Calculated properties

- Ca₂O₆RuZn in No. 12: r2SCAN meta-GGA 3d orbital population per Zn atom (occupied states) 9.9, occupied Zn 3d band centre relative to E_F -4.83 eV, 4d orbital population per Ru atom (occupied states) 5.4, occupied Ru 4d band centre relative to E_F -4.85 eV, 2p orbital population per O atom (occupied states) 5.1, occupied O 2p band centre relative to E_F -2.85 eV
- HgC₂NH₂I₂ in No. 2: r²SCAN+rVV10 single-crystal elastic constant C24 -2.1 GPa, single-crystal elastic constant C25 -1.9 GPa, single-crystal elastic constant C26 -1.6 GPa, single-crystal elastic constant C34 -0.2 GPa, single-crystal elastic constant C35 1.7 GPa, single-crystal elastic constant C36 1.0 GPa
- LaMg₂Sn₂ in No. 123: r2SCAN meta-GGA mean Bader effective charge Q_B of La 1.44 e, mean Bader effective charge Q_B of Mg 1.34 e, mean Bader effective charge Q_B of Sn -2.07 e
- BBi₃O₉Te in No. 173: r2SCAN meta-GGA VB1–VB2 splitting 0.08 eV
- La2ONBr in C2/m: r2SCAN meta-GGA EFG V_zz (O) -0.29 ×10²¹ V/m², η of the EFG at O 0.57, O quadrupolar coupling constant C_Q (absolute value) 0.179 MHz, position of the highest-frequency peak in the oxygen NQR spectrum 0.051 MHz, EFG V_zz (N) 1.74 ×10²¹ V/m², η of the EFG at N 0.71
- CuIn₄Pt₂ in No. 166: r2SCAN meta-GGA intraband plasma frequency 6.57 eV, RMS Fermi velocity 9.32 ×10⁵ m/s, ρ_0 × λ 11.0 ×10⁻¹⁶ Ω m², lowest Drude plasma frequency 5.87 eV, maximum plasma frequency 6.90 eV, ρλ along the most favorable axis 10.3 ×10⁻¹⁶ Ω m²
- AlAuMg₂ in No. 194: r2SCAN meta-GGA colour parameter L* 82, CIELAB a* (+ red, − green) -1, b* 0.00, chroma C* 1
- Zr2Cu5Al in Pbam: r2SCAN meta-GGA formation energy from the elements -0.23 eV atom⁻¹